Zr(CH3O)Cl3 + CH3OH → Zr(CH3O)2Cl2 + HCl protolysis transition state in the gas phase, via the spin-singlet route; ωB97X-D3(BJ); bond-breaking Zr···Cl distance 2.86 angstrom; Mayer bond order of the breaking Zr–Cl bond 0.34; bond-breaking H···O distance 1.47 angstrom; Mayer bond order of the breaking H–O bond 0.17; Zr···O separation in the nascent bond 2.01 angstrom; Zr–O Mayer bond order (forming bond) 0.72